First-principles data

PBEsol ΔSCF on r2SCAN+rVV10 geometries predicts that a P atom (bonded to 3 Si and Co of the surface) of reacted PCl3 (split into P (on Co and Si), 2 × Cl (on Si) and Cl (on Co and Si)) on clean Si-Co-Si trilayer-terminated CoSi2(111) (θ = 0.91 nm⁻²) (remark: its lab check passed, but had no case like this; other products may be lower) has a P 2p3/2 core-level binding energy (CLBE, Fermi-level reference, aligned to one measured peak) of 129.40 eV.